DFT results

r2SCAN+rVV10 with HSE06 band edges predicts that SrCu2O2(101) grown on CuGaS2(101) has a valence band offset of SrCu2O2 with respect to CuGaS2 of -0.623 eV and a conduction band offset of SrCu2O2 with respect to CuGaS2 of 0.287 eV.
r2SCAN+rVV10 with HSE06 band edges gives AgInTe2(110) grown on CsHgF3(110) a valence band offset of AgInTe2 with respect to CsHgF3 of 2.09 eV and a conduction band offset of AgInTe2 with respect to CsHgF3 of 0.556 eV.
r2SCAN+rVV10 with HSE06 band edges gives R-3m KBiS2(10-14) on F-43m CdSe(110) a valence band offset of KBiS2 with respect to CdSe of -0.0323 eV and a conduction band offset of KBiS2 with respect to CdSe of 0.270 eV.
r2SCAN+rVV10 with HSE06 band edges predicts that CuScS2(11-20) grown on NaLuS2(0001) has a valence band offset of CuScS2 with respect to NaLuS2 of 0.300 eV and a conduction band offset of CuScS2 with respect to NaLuS2 of -1.10 eV.
r2SCAN+rVV10 with HSE06 band edges gives LiC(011) grown on Mg3NF3(100) a valence band offset of LiC with respect to Mg3NF3 of -0.790 eV and a conduction band offset of LiC with respect to Mg3NF3 of -1.63 eV.
r2SCAN+rVV10 with HSE06 band edges predicts that KN3(112) grown on KCuO2(010) has a valence band offset of KN3 with respect to KCuO2 of 0.865 eV and a conduction band offset of KN3 with respect to KCuO2 of 3.44 eV.
r2SCAN+rVV10 with HSE06 band edges gives SnS2(0001) grown on MgPSe3(0001) a valence band offset of SnS2 with respect to MgPSe3 of -0.651 eV and a conduction band offset of SnS2 with respect to MgPSe3 of -1.37 eV.
r2SCAN+rVV10 with HSE06 band edges predicts that Ge(100) grown on RuS2(100) has a valence band offset of Ge with respect to RuS2 of 1.19 eV and a conduction band offset of Ge with respect to RuS2 of 0.112 eV.
r2SCAN+rVV10 with HSE06 band edges predicts that rhombohedral Ga2O3(01-12) grown on NaCl(110) has a valence band offset of Ga2O3 with respect to NaCl of 0.380 eV and a conduction band offset of Ga2O3 with respect to NaCl of -1.67 eV.
r2SCAN+rVV10 with HSE06 band edges predicts that MnTe(0001) grown on P(010) has a valence band offset of MnTe with respect to P of -0.676 eV and a conduction band offset of MnTe with respect to P of -0.00405 eV.
r2SCAN+rVV10 with HSE06 band edges gives I-42d CuGaTe2(110) on I4/mcm RbN3(112) a valence band offset of CuGaTe2 with respect to RbN3 of 2.76 eV and a conduction band offset of CuGaTe2 with respect to RbN3 of -1.60 eV.
r2SCAN+rVV10 with HSE06 band edges predicts that Bi2Te2S(0001) grown on GeS(100) has a valence band offset of Bi2Te2S with respect to GeS of -0.223 eV and a conduction band offset of Bi2Te2S with respect to GeS of -1.68 eV.
r2SCAN+rVV10 with HSE06 band edges predicts that P63mc InN(11-20) on F-43m ZnSe(110) has a valence band offset of InN with respect to ZnSe of -0.316 eV and a conduction band offset of InN with respect to ZnSe of -1.97 eV.
r2SCAN+rVV10 with HSE06 band edges gives Sr3BiN(100) grown on Si(100), coincidence cell 2 a valence band offset of Sr3BiN with respect to Si of 0.212 eV and a conduction band offset of Sr3BiN with respect to Si of -0.179 eV.
r2SCAN+rVV10 with HSE06 band edges gives RuSb2(010) grown on Ag2BaS2(10-11) a valence band offset of RuSb2 with respect to Ag2BaS2 of 0.454 eV and a conduction band offset of RuSb2 with respect to Ag2BaS2 of -1.01 eV.
r2SCAN+rVV10 with HSE06 band edges gives F-43m BeTe(110) on Pm-3m SrTiO3(110) a valence band offset of BeTe with respect to SrTiO3 of 3.30 eV and a conduction band offset of BeTe with respect to SrTiO3 of 2.35 eV.
r2SCAN+rVV10 with HSE06 band edges predicts that RbSmO2(10-14) grown on BP(110) (remark: 4f levels left out) has a valence band offset of RbSmO2 with respect to BP of -0.0692 eV and a conduction band offset of RbSmO2 with respect to BP of 2.87 eV.
r2SCAN+rVV10 with HSE06 band edges gives I41/amd LuVO4(100) on P42/mnm SnO2(110) a valence band offset of LuVO4 with respect to SnO2 of -0.202 eV and a conduction band offset of LuVO4 with respect to SnO2 of 1.37 eV.
r2SCAN+rVV10 with HSE06 band edges gives ZnSiN2(120) grown on LiNbO2(0001) a valence band offset of ZnSiN2 with respect to LiNbO2 of -3.44 eV and a conduction band offset of ZnSiN2 with respect to LiNbO2 of -0.923 eV.
r2SCAN+rVV10 with HSE06 band edges predicts that RbLuS2(10-14) grown on FeSi2(201) has a valence band offset of RbLuS2 with respect to FeSi2 of -1.66 eV and a conduction band offset of RbLuS2 with respect to FeSi2 of -0.0453 eV.
r2SCAN+rVV10 with HSE06 band edges predicts that CaAgP(0001) grown on CaZn2P2(0001), coincidence cell 2 has a valence band offset of CaAgP with respect to CaZn2P2 of 1.55 eV and a conduction band offset of CaAgP with respect to CaZn2P2 of 0.191 eV.
r2SCAN+rVV10 with HSE06 band edges gives Pmn21 Te2SO7(010) on P63/mmc BaAgSb(11-20) a valence band offset of Te2SO7 with respect to BaAgSb of -4.29 eV and a conduction band offset of Te2SO7 with respect to BaAgSb of 0.181 eV.
r2SCAN+rVV10 with HSE06 band edges gives YScO3(100) grown on CuGaSe2(110) a valence band offset of YScO3 with respect to CuGaSe2 of -2.76 eV and a conduction band offset of YScO3 with respect to CuGaSe2 of 2.18 eV.
r2SCAN+rVV10 with HSE06 band edges gives I-42d CuAlS2(110) on I-42d CuGaS2(110) a valence band offset of CuAlS2 with respect to CuGaS2 of -0.300 eV and a conduction band offset of CuAlS2 with respect to CuGaS2 of 0.652 eV.
r2SCAN+rVV10 with HSE06 band edges gives Sc4C3(100) grown on ScN(100) a valence band offset of Sc4C3 with respect to ScN of 1.09 eV and a conduction band offset of Sc4C3 with respect to ScN of 1.14 eV.
r2SCAN+rVV10 with HSE06 band edges predicts that BeO(10-10) grown on MgF2(110), coincidence cell 2 has a valence band offset of BeO with respect to MgF2 of 2.32 eV and a conduction band offset of BeO with respect to MgF2 of 2.29 eV.
r2SCAN+rVV10 with HSE06 band edges gives ZnF2(101) grown on rhombohedral MoS2(0001) a valence band offset of ZnF2 with respect to MoS2 of -3.69 eV and a conduction band offset of ZnF2 with respect to MoS2 of 1.06 eV.
r2SCAN+rVV10 with HSE06 band edges predicts that Pnma Sr2Si(001) on P-3m1 CaZn2As2(10-11) has a valence band offset of Sr2Si with respect to CaZn2As2 of 0.328 eV and a conduction band offset of Sr2Si with respect to CaZn2As2 of -0.0937 eV.
r2SCAN+rVV10 with HSE06 band edges gives Pa-3 MgSe2(110) on I-42d CuInSe2(101) a valence band offset of MgSe2 with respect to CuInSe2 of -0.868 eV and a conduction band offset of MgSe2 with respect to CuInSe2 of 1.06 eV.
r2SCAN+rVV10 with HSE06 band edges predicts that BiOCl(001) grown on rhombohedral BaTiO3(11-20) has a valence band offset of BiOCl with respect to BaTiO3 of -0.855 eV and a conduction band offset of BiOCl with respect to BaTiO3 of -1.16 eV.
r2SCAN+rVV10 with HSE06 band edges predicts that CaAl4O7(100) grown on BaAl2O4(0001) has a valence band offset of CaAl4O7 with respect to BaAl2O4 of 0.437 eV and a conduction band offset of CaAl4O7 with respect to BaAl2O4 of 0.683 eV.
r2SCAN+rVV10 with HSE06 band edges predicts that Fm-3m NiO(100) on P-4m2 InGaAs2(001) [zincblende (100)] has a valence band offset of NiO with respect to InGaAs2 of -1.93 eV and a conduction band offset of NiO with respect to InGaAs2 of 2.13 eV.